{"formula": "planar-constrained hexagonal h-Zn₀.₆₇Mg₀.₃₃O doped with Al on 8.33% of cation sites and charge-balanced by 4.17% cation vacancies", "case": "fully relaxed Zn₂₆Mg₁₆Al₄O₄₈ supercell, one special quasi-random structure", "xc": "DFT (r2SCAN)", "remark": "not checked against measurements", "relative energy with respect to the wurtzite phase [meV per formula unit]": 15.0}
{"formula": "transfer of one hydrogen atom from CH₃OH* to the surface, leaving CH₃O*, on Rh(111) initially covered with 1.9 Cp rings/nm²", "case": "periodic surface cell of 1.57 square nanometres", "xc": "harmonic transition-state theory on r2SCAN+rVV10//rev-vdW-DF2", "remark": "the same calculation in rev-vdW-DF2 missed its lab check on clean surfaces' barriers; the slab's lower magnetic state isn't used", "log10 k_f(200 °C) in s⁻¹": 6.8, "log10 k_f(300 °C) in s⁻¹": 7.7, "log10 k_f(400 °C) in s⁻¹": 8.3, "log10 of the reverse rate constant in s⁻¹ at 300 °C, per site at unit coverages": 5.6}
{"formula": "a-SiO₂ (4.1 F/nm²)", "case": "etch step (*O)2SiF2 + CH3F(g) → (*O)SiF3 + *OCH3 (CH3F breaking the Si-O back bond; once the site has reacted with 1 HF), site: Si, initial bonds: F 1.56 Å, F 1.57 Å, O 1.60 Å, O 1.60 Å, bond broken: 1.60 Å, cell area: 1.45 nm²", "xc": "r2SCAN+rVV10", "remark": "one patch of a glass that a learned potential made; one site of one small amorphous model; the surface is metastable, as it has a lower form", "dipole change Δμ per cell along the outward surface normal (TS minus starting surface) [e Å]": 0.66, "outward supercell dipole with surface-bound products minus that of the starting surface [e Å]": 0.29}
{"formula": "β-Si₃N₄(0001) surface terminated with 6.0 NH₂ and 6.0 NH per nm²", "case": "band of the Si-N stretch of NH2 bonded to Hf and Si (mixed with the motion of the slab's own bonds; symmetric Si-N stretch of N bonded to Hf and two Si; 5 modes per cell) at the reacting site after the step N-HfCl2(NH2)* + NH3 → N-HfCl(NH2)2* + HCl (earlier: HfCl4 binds at N-H and loses Cl as HCl, then NH3 replaces the grafted group's Cl with NH2, releasing HCl), slab model with a cell area of 1.5 nm²", "xc": "DFT-PBEsol", "remark": "not checked against measurements; the product may have lower forms; less sure, as it couples to atoms that were held", "out-of-plane IR intensity per cell [km/mol]": 160}
{"formula": "metathesis reaction MoBr₄ + SiH₂Cl₂ → MoHBr₃ + SiHBrCl₂ in the gas phase", "xc": "r2SCAN-D4//ωB97X-D3(BJ)", "remark": "not checked against measurements", "enthalpy change from reactants to products at 298 K [kJ mol⁻¹]": 36.5}
{"formula": "NH₃-assisted hydrolysis of the Si-O bond in Si(OH)₃-OB(OH)₂ (a borosilicate glass cluster model) in aqueous solution", "case": "plus 3 explicit H2O, etchant conc. 1 M, proceeding associatively", "xc": "ωB97M-V/SMD//B3LYP-D4", "remark": "this method missed its lab check; the change with temperature is unreliable", "maximum Gibbs energy rise from the reactants or any minimum to a later transition state at 80 °C [kJ mol⁻¹]": 65.9, "log10 of the pseudo-first-order Eyring rate constant per bond in s⁻¹ at 80 °C and 1 mol/L etchant": 3.1}
{"formula": "Zn4SeS3", "sg": "P-43m", "case": "K on Zn's site, an ordered alloy, in the growth that favours it most, with chemical potentials relative to the elements of -2.18 eV for K and -1.56 eV for Zn", "xc": "r2SCAN with HSE06 band edges", "remark": "not converged with the cell's size; not checked against measurements", "ΔE_f(q = +1) with the Fermi energy at the VBM [eV]": 2.79, "ΔE_f(q = -1) with the Fermi energy at the VBM [eV]": 3.53, "energy of defect formation with the Fermi level at the gap centre [eV]": 2.01}
{"formula": "2H-MoS2 (P63/mmc) with Cl on 1% of the S sites (3.7×10²⁰ cm⁻³)", "case": "bulk layered crystal, periodic array of neutral dopants, at the undoped r2SCAN+rVV10 lattice, site symmetry m, no spin-orbit coupling", "xc": "TASK on r2SCAN+rVV10 geometries", "remark": "not checked against measurements; another form is close in energy, and other methods may prefer it", "valence-band shift ΔE_v relative to the undoped crystal, aligned at the host cores [eV]": -0.008, "unfolded spectral weight of the valence band maximum [%]": 99, "VBM weight on Cl [%]": 0.1, "spin splitting at the top of the valence band (E_minority − E_majority) [eV]": 0.012}
{"formula": "substitutional Pt on the Si site with added H near the Si₃N₄/Si(001) interface", "case": "distance from interface 1 into the Si: 3.9 Å", "xc": "DFT (r2SCAN)", "remark": "one site in one model; this method missed its lab check", "relaxed Pt-H bond length, charge -1 [angstrom]": 1.627, "platinum–hydrogen harmonic stretching wavenumber, charge state -1 [1/cm]": 1916, "anharmonic Pt-H stretch vibration wavenumber, q = -1 [1/cm]": 1813, "harmonic ω(Pt-D) at charge state -1 [1/cm]": 1359, "anharmonic Pt-deuterium stretching vibrational frequency in the -1 charge state [1/cm]": 1307}
{"formula": "an extra P atom in amorphous Ti42Si8N50", "case": "relaxed from the largest voids, mean over sites", "xc": "RPBE on r2SCAN geometries", "remark": "not checked against measurements; a learned potential made the glass; the glass settled further at some sites", "solution energy relative to bulk P [eV]": -0.06}
{"formula": "gaseous Ir(thd)", "case": "name: (2,2,6,6-tetramethyl-3,5-heptanedionato)iridium", "xc": "G0W0@ωB97X-D3(BJ)//ωB97X-D3(BJ)", "remark": "not checked against measurements", "electron binding energy of occupied level 25, numbered downward from the highest with degenerate levels taken together [eV]": 23.7, "electron binding energy of occupied level 26, numbered downward from the highest with degenerate levels taken together [eV]": 25.8, "electron binding energy of occupied level 27, numbered downward from the highest with degenerate levels taken together [eV]": 31.8}
{"formula": "substitution of Si by Sn at the coincidence interface formed by the Si-terminated (111) surface of CoSi₂ and the (0001) surface of β-Si₃N₄", "case": "one solute atom per 0.49 nm², with Si₃N₄ strained -1.2% and -1.2% to fit a 4:1 surface-cell match at 0° rotation", "xc": "DFT (r2SCAN)", "remark": "not checked against measurements; an idealized interface, with no sites tried inside the Si3N4; depends on the coverage, as the cell is narrow; the fracture surfaces are metastable", "bulk-to-free-surface segregation energy of a substitutional solute, bulk CoSi₂ to CoSi₂ fracture surface (negative ⇒ segregation favoured) [eV]": -1.88}
{"formula": "GaN(000-1)-(2×2)-Ga_ad, clean surface", "case": "neutral Sb atom on N's site, 1.05 nm² simulation cell", "xc": "r2SCAN+rVV10", "Bader charge of the Sb atom (in the top atomic layer (a site that bears an adatom)) [e]": -0.46, "Bader charge of the Sb atom (in the top atomic layer (a threefold site)) [e]": -0.37, "Bader atomic charge of Sb in layer 3 [e]": -0.64, "atoms-in-molecules charge of Sb, fifth atomic layer [e]": -0.69}
{"formula": "gas-phase ligand exchange MoH2(EtCp)2 + SiH3N(CH3)2 → MoH(N(CH3)2)(EtCp)2 + SiH4", "xc": "transition-state theory with Eckart tunneling on PBE0-D3(BJ)//ωB97X-D3(BJ)", "remark": "not checked against measurements; part of the path wasn't followed, so the barrier may be higher", "log₁₀ of the second-order rate constant (cm³ molecule⁻¹ s⁻¹) in the infinite-pressure limit at 100 °C": -47.1, "log₁₀ of the second-order rate constant (cm³ molecule⁻¹ s⁻¹) in the infinite-pressure limit at 200 °C": -40.8, "log₁₀ of the second-order rate constant (cm³ molecule⁻¹ s⁻¹) in the infinite-pressure limit at 300 °C": -36.7, "log₁₀ of the second-order rate constant (cm³ molecule⁻¹ s⁻¹) in the infinite-pressure limit at 400 °C": -33.8}
{"formula": "nitrogen vacancy with an added hydrogen atom near the interface of SiO₂ deposited on the polar faces of GaN", "case": "3.9 Å deep in GaN, interface 1, Ga-face (0001) GaN/SiO₂", "xc": "hybrid DFT (HSE06)", "remark": "one site in one model; a metastable level; this method missed its lab check", "thermodynamic charge transition level ε(+1/0) referenced to the GaN valence band maximum [eV]": 1.91}
{"formula": "rutile GeO2 (P42/mnm) with Sn on 4.17% of the Ge sites (1.5×10²¹ cm⁻³)", "case": "periodic array of neutral dopants, at the undoped r2SCAN lattice, no spin-orbit coupling", "xc": "HSE06 on r2SCAN geometries", "remark": "not checked against measurements", "number of free charge carriers in the host bands per impurity atom": 0.00, "computed undoped host band gap [eV]": 3.720, "computed E_LUMO − E_HOMO of the doped cell over the sampled k-points [eV]": 3.817}
{"formula": "zircon-type HfO₄Si", "case": "defect pair of B at the Si position and B at the Si position, charge -1, spin 1/2, about C1 symmetry, nucleus: B with 4 O at 1.44 to 1.63 Å, part of the defect, 1.63 Å from the atom with the most spin", "xc": "hybrid DFT (HSE06)", "remark": "this charge is never the stable one", "C_Q(¹¹B) [MHz]": 1.81, "η_EFG": 0.15, "spin density integrated over the atom's Voronoi cell [electrons]": -0.014, "PAW-sphere s spin population of the atom [electrons]": -0.003, "net p-electron spin within the atom's projector augmented-wave sphere [electrons]": -0.011}
{"formula": "monoclinic ZrO2", "sg": "P21/c", "case": "F on O's site next to Ge on Zr's site, charge 0, spin 1/2, on the O site with 3 Zr at a mean 2.09 Å, about C1 symmetry, nucleus: O with 3 Zr at 2.12 to 2.24 Å and 1 Ge at 2.23 Å, 2.23 Å from the atom with the most spin", "xc": "PBEsol on HSE06 geometries", "remark": "this charge is never the stable one", "Fermi contact hyperfine coupling a_iso of ¹⁷O [MHz]": -71.7, "¹⁷O dipolar hyperfine coupling T (A∥ = a_iso + 2T) [MHz]": -14.3, "nuclear quadrupole coupling constant of ¹⁷O [MHz]": -1.83, "spin density integrated over the atom's Voronoi cell [electrons]": 0.103}
{"formula": "reaction Ti(C₆H₆)₂(g) + 2 SiH₃CH₃(g) → TiSi₂(s) + 2 C₆H₆(g) + 2 H₂(g) + 2 CH₄(g)", "xc": "optB88-vdW//rev-vdW-DF2", "remark": "this method missed its lab check, putting depositions too far uphill", "ΔE_elec of reaction [eV]": -2.13, "free energy of reaction, ΔG_r, at 200 °C and a partial pressure of 1 bar for each gas [eV]": -3.62, "free energy of reaction, ΔG_r, at 300 °C and a partial pressure of 1 bar for each gas [eV]": -3.93, "free energy of reaction, ΔG_r, at 400 °C and a partial pressure of 1 bar for each gas [eV]": -4.25}
{"formula": "amorphous InGaZnO_x (In/Ga/Zn molar ratio 2/3/1)", "case": "O atom (bonded to 1 In, 2 Ga and 1 Zn; 3.50 Å from the defect) at an O vacancy holding one H (charge -1; as H on metal; the missing O was bonded to 2 In and 2 Ga; nearest metals In at 1.6 Å, In at 2.1 Å, Ga at 2.2 Å, Ga at 2.3 Å and Zn at 3.4 Å)", "xc": "LAK on r2SCAN geometries", "remark": "such values missed their lab check; a learned potential made the glass; metals trap two of the electrons, and in HSE06 such forms are almost never as stable as charge +1; the sign means little, as η is near 1", "¹⁷O quadrupole coupling C_Q (eQV_zz/h) [MHz]": 2.04}
{"formula": "Al(iPr-amd)Cl2 adsorbed on Al/Cu-terminated θ-CuAl2(101)", "case": "iPr-amd: N,N'-diisopropylacetamidinate", "xc": "rev-vdW-DF2", "remark": "this method missed its lab check", "adsorption energy E_ads (negative = bound) [eV]": -1.13, "formation energy relative to Al(s), CH₄(g), NH₃(g), HCl(g) and H₂(g) [eV]": 1.89}
{"formula": "indium gallium oxide (amorphous, 2 In per 1 Ga)", "case": "O atom (bonded to 3 In and 1 Ga; 3.26 Å from the defect) at an O vacancy (charge +2; the missing O was bonded to 2 In and 1 Ga; nearest metals Ga at 2.0 Å, In at 2.0 Å, In at 2.5 Å, In at 3.4 Å and In at 3.4 Å)", "xc": "HSE06 on r2SCAN geometries", "remark": "such values missed their lab check; a learned potential made the glass", "¹⁷O quadrupole coupling C_Q (eQV_zz/h) [MHz]": 4.60}
{"formula": "Mg_4/TiN(100) (clean surface)", "case": "minimum-energy surface-parallel geometry", "xc": "r2SCAN+rVV10", "minimum intra-cluster Mg-Mg bond length [angstrom]": 2.96, "shortest bond length to surface N [angstrom]": 2.14, "sum of the Hirshfeld spin moments of the cluster atoms [Bohr magnetons]": 0.0, "E_adh, frozen free-cluster reference (positive = bound) [eV]": 5.39}
{"formula": "anatase TiO2 (I41/amd) with Sb on 3.12% of the Ti sites (9.1×10²⁰ cm⁻³)", "case": "periodic array of neutral dopants, at the undoped r2SCAN lattice, no spin-orbit coupling", "xc": "TASK on r2SCAN geometries", "remark": "not checked against measurements", "Fermi level position above the CBM (pristine host, same electron density, compensating jellium) [eV]": 0.303}
{"formula": "HfOF₂ in amorphous form", "case": "reaction Hf(HCOO)4* → Hf vacancy + Hf(HCOO)4(g) at a top Hf atom (originally bonded to 6 F), in-plane supercell area: 1.39 nm2", "xc": "RPBE//r2SCAN+rVV10", "remark": "not checked against measurements; one site of one small amorphous model", "desorption energy of the volatile etch product [eV]": 0.50}
{"formula": "bilayer of α-In2Se3-type Al2Se3 (fourfold side down) midway between AbBcA BaAcB and AbBcA CbBaC stacking", "case": "stacking sequence read from the bottom up, capital letters denote anions", "xc": "HSE06-D3(BJ) on r2SCAN+rVV10 geometries", "remark": "not checked against measurements; sensitive to the layer spacing, which this method didn't relax", "E − E(AbBcA BaAcB) [meV per unit cell]": 24.19}
{"formula": "the reaction Pt(CH3)3(Cp)* → Pt(CH3)2(Cp)* + CH3* on Si-terminated PtSi(011) (axes b < a < c) precovered with 15.8 Si per nm²", "case": "1.58 nm² cell", "xc": "RPBE//rev-vdW-DF2", "remark": "the surface itself rearranges; the search may have missed a lower arrangement of the layer; it binds differently on the clean surface", "E_TS(covered) − E_TS(clean), both relative to the gas phase [eV]": 0.36}
{"formula": "gallium zinc oxide (amorphous, 1 Ga per 5 Zn)", "case": "O atom (bonded to 1 Ga and 2 Zn; 3.62 Å from the defect) at an O vacancy holding one H (charge -1; as H on metal; the missing O was bonded to 1 Ga and 3 Zn; nearest metals Ga at 1.6 Å, Zn at 1.8 Å, Zn at 2.1 Å, Zn at 2.7 Å and Ga at 3.2 Å)", "xc": "DFT (r2SCAN)", "remark": "not checked against measurements; a learned potential made the glass; metals trap two of the electrons, and in HSE06 such forms are almost never as stable as charge +1; without the cell's charged background, about 0.2 eV higher per unit of positive charge; with the core hole its sign may differ", "O 1s binding energy shift in the initial-state approximation, relative to the O mean in the pristine film [eV]": -0.26, "O 1s binding energy shift in the initial-state approximation, relative to the same atom without the defect [eV]": -0.07}
{"formula": "AlRh", "sg": "Pm-3m, #221", "case": "free-standing (110) slab, 5.05 nm thick,, 24-layer slab", "xc": "DFT (r2SCAN)", "DOS at E_F [states/(eV atom)]": 0.233}
{"formula": "CH₃CH₂I* → C₂H₅* + I* on acac-precovered Ir(111) (3.1 acac/nm²)", "case": "1.61 nm² cell, acac: acetylacetonate", "xc": "harmonic transition-state theory on RPBE//rev-vdW-DF2", "remark": "the layer has a lower arrangement that the search missed; the layer rearranges into a higher form than its reference, and a lower one may exist; the search may have missed a lower arrangement of the layer; further bonds break past the saddle; the reactant is unbound in this method, so this means little", "log10 k_f(200 °C) in s⁻¹": -16.3, "log10 k_f(300 °C) in s⁻¹": -11.4, "log10 k_f(400 °C) in s⁻¹": -8.0}
{"formula": "amorphous InGaZnO_x (In/Ga/Zn molar ratio 3/2/1)", "case": "O atom (of a hydroxyl; neighbours Ga at 1.89 Å (which has 4 O), In at 2.22 Å (6 O); H at 0.970 Å; 0.97 Å from the defect) at an O vacancy holding two H (charge +2; as one H on metal and a hydroxyl; the missing O was bonded to 1 In, 1 Ga and 1 Zn; nearest metals Zn at 1.9 Å, Ga at 1.9 Å, In at 2.3 Å, Ga at 3.3 Å and In at 3.7 Å)", "xc": "LAK ΔSCF on r2SCAN geometries", "remark": "a learned potential made the glass; without the cell's charged background, about 0.2 eV higher per unit of positive charge", "O 1s core-level shift (CLS) from the mean O binding energy in the pristine film [eV]": 2.09}
{"formula": "N substituting for O near the a-Al₂O₃/a-InGaZnO₄ interface", "case": "a-InGaZnO₄ side, 0.6 Å from interface 2, local coordination 1 Al + 1 Ga + 1 In", "xc": "HISS", "remark": "one site in one model; a metastable level in HSE06; the glass itself may hold the carrier; includes a wider rearrangement of the stack; not converged with the cell's size; an unsure charge correction; its depth differs with its charge; the same calculation in HSE06 missed its lab check", "(+4/+3) charge transition level above the VBM of amorphous InGaZnO₄ [eV]": 2.86}